Crystal, Space group, Method, Result
InGaBi, I4mm, r2SCAN+rVV10, states at Fermi level with spin-orbit coupling 0.49 per eV per atom
NiSnAs, P21/c, r2SCAN meta-GGA, states at Fermi level with spin-orbit coupling 0.19 per eV per atom
RbLiTlBi, R3m, r2SCAN+rVV10, states at Fermi level with spin-orbit coupling 0.03 per eV per atom
TaV2InC2, P63/mmc, r2SCAN meta-GGA, states at Fermi level with spin-orbit coupling 0.48 per eV per atom
AgAu2Zn, P4/mmm, r2SCAN meta-GGA, states at Fermi level with spin-orbit coupling 0.26 per eV per atom
La3PTe2, P-3m1, r2SCAN+rVV10, states at Fermi level with spin-orbit coupling 0.46 per eV per atom
Co2AuGe4, R-3m, r2SCAN meta-GGA, states at Fermi level with spin-orbit coupling 0.42 per eV per atom
Pd2Pt6In, C2/m, r2SCAN meta-GGA, states at Fermi level with spin-orbit coupling 1.07 per eV per atom
CaBi3, Cmcm, r2SCAN+rVV10, states at Fermi level with spin-orbit coupling 0.48 per eV per atom
AuTa2S4, Imm2, r2SCAN meta-GGA, states at Fermi level with spin-orbit coupling 0.45 per eV per atom
LaMgIr, P-62m, r2SCAN meta-GGA, states at Fermi level with spin-orbit coupling 0.55 per eV per atom; cohesive energy with spin-orbit coupling 4.60 eV/atom
Ta2PtGa3, P63/mmc, r2SCAN meta-GGA, states at Fermi level with spin-orbit coupling 0.30 per eV per atom
Y5Ni2Sb, I4/mcm, r2SCAN meta-GGA, states at Fermi level with spin-orbit coupling 0.81 per eV per atom
In3Te2Se2, C2/m, r2SCAN+rVV10, states at Fermi level with spin-orbit coupling 0.21 per eV per atom
Ta3Nb2B6, Cmmm, r2SCAN meta-GGA, states at Fermi level with spin-orbit coupling 0.25 per eV per atom; cohesive energy with spin-orbit coupling 7.42 eV/atom
La5Ru2Au, I4/mcm, r2SCAN meta-GGA, states at Fermi level with spin-orbit coupling 0.69 per eV per atom
ordered Sr0.5Ca0.5Pt2, F-43m, r2SCAN meta-GGA, states at Fermi level with spin-orbit coupling 0.70 per eV per atom
LaAu2InSn, P4/nmm, r2SCAN meta-GGA, states at Fermi level with spin-orbit coupling 0.36 per eV per atom
Tl2Cr3Se6, C2/m, r2SCAN meta-GGA, states at Fermi level with spin-orbit coupling 0.27 per eV per atom
LaTe (lanthanum monotelluride), P63/mmc, r2SCAN+rVV10, states at Fermi level with spin-orbit coupling 0.24 per eV per atom
BaAg2SiTe4, I222, r2SCAN+rVV10, states at Fermi level with spin-orbit coupling 0.016 per eV per atom
CaAu6, C2/c, r2SCAN meta-GGA, states at Fermi level with spin-orbit coupling 0.30 per eV per atom
PtAu2Zn2, Cmmm, r2SCAN meta-GGA, states at Fermi level with spin-orbit coupling 0.22 per eV per atom
Ca2Pd4CuSb3, P-4m2, r2SCAN meta-GGA, states at Fermi level with spin-orbit coupling 0.44 per eV per atom
LaAu5, P6/mmm, r2SCAN meta-GGA, states at Fermi level with spin-orbit coupling 0.40 per eV per atom
PtCu2Sn8, C2/m, r2SCAN meta-GGA, states at Fermi level with spin-orbit coupling 0.30 per eV per atom
BaCaPd4Sn2, P-6m2, r2SCAN meta-GGA, states at Fermi level with spin-orbit coupling 0.53 per eV per atom
CoNi2Sn4, C2/m, r2SCAN meta-GGA, states at Fermi level with spin-orbit coupling 0.50 per eV per atom
CaAu6Al4, P-6m2, r2SCAN meta-GGA, states at Fermi level with spin-orbit coupling 0.30 per eV per atom
Zr2AuAl, Pmmm, r2SCAN meta-GGA, states at Fermi level with spin-orbit coupling 0.68 per eV per atom
RhAu2In2Bi2, C2/m, r2SCAN meta-GGA, states at Fermi level with spin-orbit coupling 0.41 per eV per atom
Y5IrAu4, P4/mmm, r2SCAN meta-GGA, states at Fermi level with spin-orbit coupling 0.54 per eV per atom